Simulation summary

YInSe2 (R3m) by r2SCAN+rVV10 and r2SCAN → elastic stiffness constant C11 70.0 GPa, elastic stiffness constant C12 25.0 GPa, elastic stiffness constant C13 25.7 GPa, elastic stiffness constant C33 80.1 GPa, elastic stiffness constant C44 17.6 GPa, elastic stiffness constant C14 -2.1 GPa
NaGdCl₄ (P1̄) by r2SCAN+rVV10 → mean onsite force constant of the sodium atoms 27 N/m, mean onsite force constant of the gadolinium atoms 155 N/m, mean onsite force constant of the chlorine atoms 66 N/m
Sr₂SiO₃Cl₂ (I4/m) by r2SCAN → one-dimensional rms displacement of Sr atoms at 0 K 0.043 Å, one-dimensional rms displacement of Si atoms at 0 K 0.041 Å, one-dimensional rms displacement of O atoms at 0 K 0.058 Å, one-dimensional rms displacement of Cl atoms at 0 K 0.065 Å
Hf₆Pd₇Al₁₆ (Fm3̄m) by r2SCAN → one-dimensional rms displacement of Hf atoms at 0 K 0.031 Å, one-dimensional rms displacement of Pd atoms at 0 K 0.036 Å, one-dimensional rms displacement of Al atoms at 0 K 0.049 Å